First-principles data

crystal	case	method	remark	result
HF* → F* + H* on F-precovered Mo(110) (10.7 F atoms/nm²)	1.12 nm² cell	harmonic transition-state theory on r2SCAN+rVV10//rev-vdW-DF2	the same calculation in rev-vdW-DF2 missed its lab check on clean surfaces' barriers; an adsorbed state may be short-lived; the layer has a lower arrangement that the search missed; the layer rearranges into a higher form than its reference, and a lower one may exist	log10(k_f/s⁻¹) at 200 °C 9.6; log10(k_f/s⁻¹) at 300 °C 10.3; log10(k_f/s⁻¹) at 400 °C 10.8
reaction Ru(acac)3* + O* → Ru(CH3C(O)CHC(CH2)O)(acac)2* + OH* on Ru(0001) precovered with 5.0 O per nm²	1.59 nm² cell, acac: acetylacetonate	harmonic transition-state theory on RPBE//rev-vdW-DF2	may be too fast, as any rise to the separated fragments isn't counted	log₁₀(k_1/s⁻¹), forward step, per site with θ = 1 for each adsorbed reactant, T = 200 °C 2.9; log₁₀(k_1/s⁻¹), forward step, per site with θ = 1 for each adsorbed reactant, T = 300 °C 4.6; log₁₀(k_1/s⁻¹), forward step, per site with θ = 1 for each adsorbed reactant, T = 400 °C 5.8
reaction Rh(C2H4)2(Cp)* → Rh(cyclo[CCHCHCHCH])(C2H4)2* + H* on Rh(111) precovered with 5.7 NH per nm²	1.57 nm² cell	harmonic transition-state theory on RPBE//rev-vdW-DF2	may be too fast, as any rise to the separated fragments isn't counted; the reactant is unbound in this method, so this means little	log10(k_f/s⁻¹) at 200 °C -1.1; log10(k_f/s⁻¹) at 300 °C 1.4; log10(k_f/s⁻¹) at 400 °C 3.1